formula & space group & case & functional & remark & result \\
\hline
Sr2Ni4Ga3Sn & C222 & Fe substituting for Ni (site 2 of 3), 1 in 12 & DFT-r2SCAN & - & DOS near E$_F$ (about ±0.4 eV) 0.588 states/eV per atom; spin polarization P close to the Fermi level -5.72 %; largest single-site spin moment (m$_{max}$) 2.646 Bohr magnetons \\
IrPt$_8$(001) slab & I4/mmm, tetragonal & 7.8 Å thin film & optPBE-vdW & - & DOS near E$_F$ (about ±0.2 eV) 1.662 states/eV per atom \\
AuIn$_4$Ni$_2$ & - & (10$\bar{1}$1) thin film, film thickness ~7 Å, plane indexed on the ordered lattice, Sn replacing the outermost In atoms & SOGGA & doubtful & DOS near E$_F$ (about ±0.2 eV) 0.574 states/eV per atom \\
Cu$_2$LiP$_2$Yb(10$\bar{1}$0) slab & P$\bar{3}$m1, trigonal & 10.2 Å thin film & DFT-HSE06 & doubtful & workfunction 5.1 eV \\
Ta2MoPd & P4/mmm & (110) surface, 11.4 Å film & PET-OMat-S (machine-learned potential) & - & E$_{surf}$ 2.1 J/m² \\
WZn$_6$ & Fm$\bar{3}$m, cubic & W-site Ta, 1 out of 4 & DFT-r2SCAN & - & cell length a 7.649 Å; average bond length at the dopant site (12 nearest neighbors) 2.735 Å; volume change per atom 1.342 % \\
BrHIY & P6$_3$mc, hexagonal & Br-site S, 1 out of 8 & HSE06+D3(BJ) & doubtful: the run may have ended in a false, metastable or unconverged electronic or spin state & calculated largest spacing between adjacent energy levels near the Fermi level 3.759 eV; calculated HOMO-LUMO energy gap ΔE$_{HL}$ 0.000 eV; M$_{tot}$ per cell 0.500 Bohr magnetons; largest single-site spin moment (m$_{max}$) 0.106 Bohr magnetons \\
CoNi(100) slab & Pnma, orthorhombic & 8.5 Å thin film & AM05 & - & workfunction 4.7 eV \\
Sc3Pd2In3 & P-62m & - & OFR2 & - & DOS near E$_F$ (about ±0.4 eV) 0.577 states/eV per atom \\
Hg$_2$STe$_2$Zn & Cm, monoclinic & Te-site Cl (site 2 of 4), 1 out of 12 & DFT-PBEsol & doubtful & substitution energy E$_{sub}$ -0.8 eV \\
FeHf$_2$Ir & P4/mmm, tetragonal & Fe-site Ru, 1 out of 8 & DFT-r2SCAN & - & cell length a 4.532 Å; lattice parameter c 3.263 Å; average bond length at the dopant site (8 nearest neighbors) 2.816 Å; volume change per atom 0.368 % \\
La4P3Sb & Pmmm & C substituting for P (site 2 of 2), 1 in 12 & SevenNet-0+D3(BJ) (machine-learned potential) & - & substitution energy E$_{sub}$ 4.4 eV \\